crystal; symmetry; case; method; remark; result
ZnCo₅Al₃Si₆; P31m; far pair; hybrid DFT (HSE06); -; N(E) within ~0.4 eV of EF 0.135 states/eV per atom
BeCd₄SeS₄; P1; -; DFT (r2SCAN); -; average volume per atom 23.4 Å3/atom
SrNi₂F₆; P3̄1m; -; r2SCAN+rVV10; doubtful: it includes the strain energy of another functional's geometry; enthalpy of formation -2.92 eV/atom
La₂Y₄LiAg₅; I4/mmm; -; BEEF-vdW; -; enthalpy of formation -0.23 eV/atom
BaMoW₂Se₃; P2₁/m; -; DFT (PBEsol); -; enthalpy of formation -0.71 eV/atom
Ti₄ZnN₃; P6₃/mmc; Al_Zn, 25% Al; HISS; -; N(E) within ~0.4 eV of EF 0.297 states/eV per atom
ordered Cs₀.₅Rb₀.₅VN₂; F4̄3m; -; BEEF-vdW; -; bulk modulus B 100 GPa
β-Al2TiO5; Cmcm; Sc substituting for Ti, 1 in 6; DFT (r2SCAN); -; "unit cell dimension a 3.616 angstrom; lattice parameter b 9.379 angstrom; lattice parameter c 9.658 angstrom; ⟨dNN⟩ (dopant site, 6-fold coordination) 2.067 angstrom; change in cell volume per atom 0.871 %"
TaNbWMo; -; (110) film, about 9 Å thick, with Cu for the outermost Mo; DFT (r2SCAN); -; work function φ 4.45 eV
AgIn₃Sn₂S₈; R3m; Br_S (next to 1 Ag, 2 In and 1 Sn), 1 in 16; DFT (PBEsol); -; energy of substitution -0.53 eV
ordered PbSn₄Se₂.₅Te₂.₅; P1; As_Te (site 2 of 5), 1 in 10; DFT (PBEsol); -; energy of substitution 0.52 eV
Mg₄AuZn₃; R3̄m; Pd_Au, 1 in 4; AM05; -; N(E) within ~0.4 eV of EF 0.302 states/eV per atom
ordered Mg₀.₂₅Cd₀.₅Hg₀.₂₅Te; P3m1; Vac_Te× (next to 1 Hg and 3 Mg), 32-atom cell, from the pure elements; N12; doubtful: it includes the strain energy of another functional's geometry; formation energy E_f 2.08 eV
Nb3B4; C2/m; V substituting for Nb (7-fold site), 1 in 15; DFT (PBEsol); -; N(E) within ~0.4 eV of EF 0.308 states/eV per atom
YZrCu4Si4; P4/mmm; Fe substituting for Cu, 12.5% Fe; DFT (PBEsol); -; "N(E) within ~0.4 eV of EF 0.323 states/eV per atom; spin polarization near the Fermi level -10.16 %; largest on-site spin moment 1.242 μB"
SrCa₂Ga₂; P4/mbm; Vac_Sr×, 30-atom cell; hybrid DFT (HSE06); doubtful; N(E) within ~0.4 eV of EF 0.509 states/eV per atom